Calculated properties

The recoil ejection of HCl from the surface of monoclinic HfO2(-111), initially bare, with 10.7 HCl per nm² added (kick along the outward normal to the group HCl as a whole, which has no covalent bonds to the surface and whose Cl lies 2.95 Å below the highest atom, 1.31 nm² cell at 0 K) was studied in r2SCAN molecular dynamics (remark: not checked against measurements), where its estimated outward kinetic energy of the ejected HCl after a recoil of 0.516 eV equals 0.12 eV and its estimated outward kinetic energy of the ejected HCl after a recoil of 0.86 eV equals 0.49 eV.